Simulation summary

Crystal & Space group & System & Method & Result \\
\hline
SnCd2SiP4(001) & I-4 & half a plane of CdSn termination above 2 P & r2SCAN meta-GGA & mean surface energy 1.00 J/m²; filled surface states above valence top 0.17 eV; empty surface states below conduction bottom 0.84 eV; mean tensile surface stress averaged over directions 0.7 N/m \\
In4HgTe2Se(10-1) & P2/m & In termination above TeSe and, on the other side, In termination above HgTe & r2SCAN+rVV10 & mean surface energy 0.40 J/m²; mean tensile surface stress averaged over directions 0.9 N/m \\